Computed values

* NiYO₂ [C2/m, monoclinic], double counting: following, bands: r2scan, kelvin: 600: r2SCAN+DMFT at 600 K, paramagnetic largest long-lived local moment along one axis in paramagnetic DMFT 1.02 μ_B
* VSi₂B₂O₈ [P3̄, trigonal], double counting: following, bands: r2scan, kelvin: 600: r2SCAN+DMFT at 600 K, paramagnetic largest long-lived local moment along one axis in paramagnetic DMFT 3.00 μ_B, largest DMFT instantaneous on-site magnetic moment (z component) 3.03 μ_B
* CuSiO₃ (copper metasilicate) [Pbcm, orthorhombic], double counting: following, bands: pbesol, kelvin: 600: PBEsol+DMFT at 600 K, paramagnetic largest long-lived local moment along one axis in paramagnetic DMFT 0.90 μ_B, largest DMFT instantaneous on-site magnetic moment (z component) 0.94 μ_B
* NbZrO₄ [P1̄, triclinic]: r2SCAN+DMFT at 600 K, paramagnetic largest long-lived local moment along one axis in paramagnetic DMFT 0.80 μ_B, DMFT-calculated electronic gap of the paramagnet 0.0 eV